DFT results

DFT-PBEsol predicts that MgHfZn in I4mm has a density of states within about 0.2 eV of the Fermi level of 0.601 states/eV per atom, a mean Fermi velocity of 4.538 10⁵ m/s, a shear modulus (Hill average) of 44.70 GPa, a Young's modulus (Hill average) of 112.5 GPa, an elastic constant C11 of 116.5 GPa and an elastic constant C12 of 64.32 GPa. PET-OMAD-S (machine-learned potential) gives InHf2N in R3m an elastic constant C44 of 72.02 GPa, a Poisson's ratio (Hill average) of 0.281, a longitudinal speed of sound in a polycrystal of 4.382 km/s, a transverse speed of sound in a polycrystal of 2.419 km/s and an elastic Debye temperature of 315.5 K.